First-principles data

Task: estimate the VASP (r2SCAN) result for gallium-doped silicon (1×10¹⁵ dopant atoms/cm³) subjected to +0.32% strain (remark: the next with an even envelope).
Answer: energy separation to the next level 23.6 meV

Task: estimate the VASP (PBEsol) result for Mg-doped GaP (1×10¹³ cm⁻³) under +0.6% strain (remark: the next with an even envelope).
Answer: energy separation to the next level 31.2 meV

Q: What does VASP (r2SCAN) give for InP with 2×10¹⁴ cm⁻³ Cd at +0.5% strain (remark: the next with an even envelope)?
A: The energy separation to the next level is 23.5 meV.